DFT results

Li2SiS3 (Cmc2_1, #36), P = 2 GPa by PBEsol → minimum optical phonon frequency ω_min at the Γ point (imaginary modes negative) 81.88 cm⁻¹, ⟨ε∞⟩ 4.603, orientationally averaged refractive index in the long-wavelength limit 2.146
magnesium cadmium selenide (MgCd3Se4) (P3m1, #156) by r2SCAN → minimum optical phonon frequency ω_min at the Γ point (imaginary modes negative) 29.11 cm⁻¹, mean phonon thermal conductivity κph at a temperature of 300 K 6.227 W/m·K, phonon thermal conductivity κph in the plane normal to c at 300 K 6.868 W/m·K, lattice thermal conductivity in the c direction at 300 K 4.945 W/m·K, isotopically pure lattice thermal conductivity κ_pure at 300 K, averaged over x, y and z 6.396 W/m·K
barium gallium tantalum oxide (Ba2GaTaO6) (Fm-3m, #225) by HSE06 → minimum optical phonon frequency ω_min at the Γ point (imaginary modes negative) 128.8 cm⁻¹
CaNi3ZnAl (P2/m) by PBEsol → minimum optical phonon frequency ω_min at the Γ point (imaginary modes negative) 118.7 cm⁻¹
lithium vanadium nitride (LiVN2) (I-42d, #122) by PET-MAD-S 1.6 (machine-learned potential) → minimum optical phonon frequency ω_min at the Γ point (imaginary modes negative) 253.0 cm⁻¹
BaSrCu3O5 (Amm2), -3% biaxial strain in the (001) plane, other dimensions held by MACE-MPA-0 (machine-learned potential) → minimum optical phonon frequency ω_min at the Γ point (imaginary modes negative) 50.39 cm⁻¹
Ga5N2As2Sb (R3m, #160) by PBEsol → minimum optical phonon frequency ω_min at the Γ point (imaginary modes negative) 34.55 cm⁻¹
molybdenum titanium carbide (MoTi3C4) (I4/mmm, #139) by PBEsol → minimum optical phonon frequency ω_min at the Γ point (imaginary modes negative) 233.1 cm⁻¹, phonon resistivity ρph perpendicular to c at T = 300 K 26.48 μΩ-cm, phonon-induced electrical resistivity in the c direction at 300 K 39.30 μΩ-cm, electron-phonon coupling constant λ 0.588, electron mean free path λ (300 K) 5.222 nm
BAl2As2Sb (Pm, #6) by HSE06 → minimum optical phonon frequency ω_min at the Γ point (imaginary modes negative) 71.01 cm⁻¹
PtS2Cl2 (C2/m, #12), under uniaxial strain of +2.4% in the [010] direction by r2SCAN+D3(BJ) → minimum optical phonon frequency ω_min at the Γ point (imaginary modes negative) 103.9 cm⁻¹
chlorine azide (N3Cl) (Cmc2_1, #36), P = 2 GPa by r2SCAN+D3(BJ) → minimum optical phonon frequency ω_min at the Γ point (imaginary modes negative) 84.46 cm⁻¹
magnesium mercury zinc selenide (MgHgZnSe3) (P3m1, #156), -1% (11-20) biaxial strain by r2SCAN → minimum optical phonon frequency ω_min at the Γ point (imaginary modes negative) 26.76 cm⁻¹